Q: What does rMS-RPBEl give for a Pb-on-Sb substitution (Pb(Sb)) in GaHf6Sb2 (#189) (1 of 6 replaced)?
A: The N(E) within ~0.4 eV of EF is 0.406 states/eV per atom.

Q: What does HSE give for a neutral Hf vacancy (V(Hf)) (next to 4 C and 2 N) in C3Hf2NTa2 (#47) (32-atom supercell)?
A: The N(E) within ~0.4 eV of EF is 0.152 states/eV per atom.

Q: What does GGA-PBEsol give for Sc2PdCu2 (P4/mbm)?
A: The N(E) within ~0.4 eV of EF is 0.771 states/eV per atom.

Task: estimate the vdW-DF-cx result for a neutral Cu vacancy (site 2 of 3) in RuCu3Al4 (P4/mmm) (32-atom cell).
Answer: N(E) within ~0.4 eV of EF 0.347 states/eV per atom